Simulation summary

DFT (r2SCAN) gives Rh5Mg2GeP2 (P4/mbm, No. 127) a worst-axis resistivity scaling figure of merit ρ_0 × λ of 36.6 ×10⁻¹⁶ Ω m².
DFT (r2SCAN) predicts that Y3N2S (P-3m1, No. 164) has a worst-axis resistivity scaling figure of merit ρ_0 × λ of 79.9 ×10⁻¹⁶ Ω m².
DFT (r2SCAN) gives Sc6As3TeSe2 (C2/m, No. 12) a worst-axis resistivity scaling figure of merit ρ_0 × λ of 26.8 ×10⁻¹⁶ Ω m².
DFT (r2SCAN) gives AlMgBa (I4/mmm, No. 139) a worst-axis resistivity scaling figure of merit ρ_0 × λ of 144 ×10⁻¹⁶ Ω m².
DFT (r2SCAN) gives Ir6RuCr (P4/mmm, No. 123) a worst-axis resistivity scaling figure of merit ρ_0 × λ of 7.55 ×10⁻¹⁶ Ω m².
DFT (r2SCAN) predicts that Ir3NiCa2Sb4 (P-4m2, No. 115) has a worst-axis resistivity scaling figure of merit ρ_0 × λ of 63.6 ×10⁻¹⁶ Ω m².
DFT (r2SCAN) predicts that Cu2NiMn (I4/mmm, No. 139) has a worst-axis resistivity scaling figure of merit ρ_0 × λ of 10.3 ×10⁻¹⁶ Ω m² and a transport spin polarisation of 50 %.
DFT (r2SCAN) gives AlAg (R-3m, No. 166) a worst-axis resistivity scaling figure of merit ρ_0 × λ of 11.0 ×10⁻¹⁶ Ω m².
DFT (r2SCAN) gives In2Pd6Te (P-62m, No. 189) a worst-axis resistivity scaling figure of merit ρ_0 × λ of 23.2 ×10⁻¹⁶ Ω m².
DFT (r2SCAN) predicts that Sn3Pt2NiLa3 (P-62m, No. 189) has a worst-axis resistivity scaling figure of merit ρ_0 × λ of 47.7 ×10⁻¹⁶ Ω m².
DFT (r2SCAN) gives CrMgON (P4/mmm, No. 123) a worst-axis resistivity scaling figure of merit ρ_0 × λ of 273 ×10⁻¹⁶ Ω m².
DFT (r2SCAN) gives Ni2HfSc (Amm2, No. 38) a worst-axis resistivity scaling figure of merit ρ_0 × λ of 16.9 ×10⁻¹⁶ Ω m².
DFT (r2SCAN) predicts that Ga4RhNiY2 (Amm2, No. 38) has a worst-axis resistivity scaling figure of merit ρ_0 × λ of 26.3 ×10⁻¹⁶ Ω m².
DFT (r2SCAN) predicts that CoMnSi (P-62m, No. 189) has a worst-axis resistivity scaling figure of merit ρ_0 × λ of 27.3 ×10⁻¹⁶ Ω m² and a transport spin polarisation of 51 %.
DFT (r2SCAN) predicts that Ir3Rh3V2 (Pmmm, No. 47) has a worst-axis resistivity scaling figure of merit ρ_0 × λ of 12.2 ×10⁻¹⁶ Ω m².
DFT (r2SCAN) predicts that AgRuPu2 (P4/mmm, No. 123) has a worst-axis resistivity scaling figure of merit ρ_0 × λ of 31.5 ×10⁻¹⁶ Ω m² and a transport spin polarisation of -69 %.
DFT (r2SCAN) predicts that Ni2Fe (Cm, No. 8) has a worst-axis resistivity scaling figure of merit ρ_0 × λ of 12.3 ×10⁻¹⁶ Ω m² and a transport spin polarisation of 73 %.
DFT (r2SCAN) gives Na2Pt3In (R-3m) a worst-axis resistivity scaling figure of merit ρ_0 × λ of 16.3 ×10⁻¹⁶ Ω m².
DFT (r2SCAN) gives Ga5Pt3Si (C2/c, No. 15) a worst-axis resistivity scaling figure of merit ρ_0 × λ of 13.0 ×10⁻¹⁶ Ω m².
DFT (r2SCAN) predicts that CuCaSi (I4_1md, No. 109) has a worst-axis resistivity scaling figure of merit ρ_0 × λ of 16.2 ×10⁻¹⁶ Ω m².
DFT (r2SCAN) predicts that La6RuPdPt2 (R3) has a worst-axis resistivity scaling figure of merit ρ_0 × λ of 35.1 ×10⁻¹⁶ Ω m².
DFT (r2SCAN) gives AuSr2Ge2 (C2/m, No. 12) a worst-axis resistivity scaling figure of merit ρ_0 × λ of 73.7 ×10⁻¹⁶ Ω m².
DFT (r2SCAN) predicts that Ag3Pd12Ti (P4/mmm, No. 123) has a worst-axis resistivity scaling figure of merit ρ_0 × λ of 15.1 ×10⁻¹⁶ Ω m² and a transport spin polarisation of 4 %.
DFT (r2SCAN) predicts that AuNb2Hf2 (I4/mmm, No. 139) has a worst-axis resistivity scaling figure of merit ρ_0 × λ of 17.4 ×10⁻¹⁶ Ω m².
DFT (r2SCAN) predicts that ordered Hf0.75Zr0.25Al2 (R3m, No. 160) has a worst-axis resistivity scaling figure of merit ρ_0 × λ of 55.1 ×10⁻¹⁶ Ω m².
DFT (r2SCAN) gives AuNb3 (P4/mmm, No. 123) a worst-axis resistivity scaling figure of merit ρ_0 × λ of 9.80 ×10⁻¹⁶ Ω m².
DFT (r2SCAN) gives La3Ag2Zn3 (Cmcm) a worst-axis resistivity scaling figure of merit ρ_0 × λ of 22.8 ×10⁻¹⁶ Ω m².
r²SCAN+rVV10 predicts that LaY2ScTe4 (P2/m) has a worst-axis resistivity scaling figure of merit ρ_0 × λ of 14.3 ×10⁻¹⁶ Ω m².
r²SCAN+rVV10 predicts that BaSn3Sb2 (C2/m) has a worst-axis resistivity scaling figure of merit ρ_0 × λ of 78.9 ×10⁻¹⁶ Ω m².
DFT (r2SCAN) gives Ir7ScCa2P3 (Cm, No. 8) a worst-axis resistivity scaling figure of merit ρ_0 × λ of 40.8 ×10⁻¹⁶ Ω m².
DFT (r2SCAN) predicts that SrCaCuGe3 (Fmmm) has a worst-axis resistivity scaling figure of merit ρ_0 × λ of 118 ×10⁻¹⁶ Ω m².
DFT (r2SCAN) predicts that Co6Sc3P5 (Pmmn, No. 59) has a worst-axis resistivity scaling figure of merit ρ_0 × λ of 38.5 ×10⁻¹⁶ Ω m² and a transport spin polarisation of -5 %.